Computed values

formula & symmetry & functional & result \\
\hline
Na$_{6}$O$_{5}$AsCl & #216 & HSE06 & calculated E$_{g}$ (direct) 3.68 eV; calculated E$_{g}$ (with SOC) 3.65 eV \\
C$_{2}$H$_{3}$N$_{5}$O$_{2}$ & #14 & r2SCAN+rVV10 & energy separation between the two highest valence bands 0.00 eV \\
VNaCs$_{2}$O$_{4}$ & #11 & r2SCAN & bulk elastic modulus 36 GPa \\
CrSbSe & #198 & r2SCAN & 11 component of the elastic stiffness tensor in Voigt notation 155 GPa; 12 component of the elastic stiffness tensor in Voigt notation 34.7 GPa; 44 component of the elastic stiffness tensor in Voigt notation 44.0 GPa \\
BaAuGa2 & Cmcm & r2SCAN & 400–700 nm absorption cross section per volume of a sphere in water in the small-particle limit 19 μm²/μm³; 700–1350 nm absorption cross section per volume of a sphere in water in the small-particle limit 6.7 μm²/μm³ \\
PdSiTe3 & C2/m & r2SCAN+rVV10 & bulk elastic modulus 23 GPa \\
Ti$_{2}$HfScSb$_{2}$ & #107 & r2SCAN & bulk elastic modulus 108 GPa \\
YGe2 & Cm & r2SCAN & E$_{f}$ -0.6 eV per atom \\
SrBiAs & Cmcm & r2SCAN+rVV10 & calculated E$_{g}$ (with SOC) 0.00 eV \\
TlCs$_{2}$IBr$_{2}$ & #139 & r2SCAN+rVV10 & m$_{h}$* (ab plane) 0.39 m0 \\
Rb3Zr2P5S18 & Cc & r2SCAN+rVV10 & modulus of rigidity 5.6 GPa; elastic modulus 15.0 GPa; Poisson's ratio σ 0.34; volumetric mass density 2.56 g cm⁻³; bulk modulus 15.0 GPa; elastic anisotropy index Aᵁ 5.5 \\
Rb2PbI2F2 & I4/mmm & r2SCAN+rVV10 & average atomic basin volume of rubidium from Bader analysis 27.5 Å3; average atomic basin volume of lead from Bader analysis 22.8 Å3; average atomic basin volume of iodine from Bader analysis 52.5 Å3; average atomic basin volume of fluorine from Bader analysis 17.5 Å3 \\